First-principles data

crystal, functional, remark, result
Σ27 (552)[1-10] symmetric tilt grain boundary in fcc Cu, PBEsol, the same calculation in r2SCAN missed its lab check, grain boundary energy 0.967 J/m²
Σ59 (7-13)[11-2] symmetric tilt grain boundary in fcc Ir, r2SCAN, this method missed its lab check, grain boundary energy 1.906 J/m²; excess volume per area 0.45 Å